Calculated properties

LAK on r2SCAN geometries gives an O atom (bonded to 2 In, 1 Ga and 1 Zn; to 1 Ga and 2 Zn without the defect; 2.58 Å from the defect) at interstitial H (charge -1; as H on metal; nearest metals Ga at 1.7 Å, Zn at 1.8 Å, Zn at 2.1 Å, Zn at 3.3 Å and Ga at 3.7 Å) in amorphous InGaZnO4 of low density (5.53 g/cm³) (remark: such values missed their lab check; a learned potential made the glass; usually not the lowest form at this charge; includes a lasting rearrangement of the glass) a ¹⁷O quadrupole coupling C_Q (eQV_zz/h) of 3.96 MHz.